{"formula": "RhI₃ on Al/Rh-terminated RhAl(110)", "xc": "rev-vdW-DF2", "remark": "some starts fell apart, so it may be short-lived", "shortest Rh–Al bond length between adsorbate and surface [Å]": 2.36, "shortest bond from adsorbate Rh to surface Rh [Å]": 2.91, "shortest I–Rh bond length between adsorbate and surface [Å]": 2.74, "shortest I–Al bond length between adsorbate and surface [Å]": 3.11, "longest intra-adsorbate Rh-I bond length [Å]": 2.82}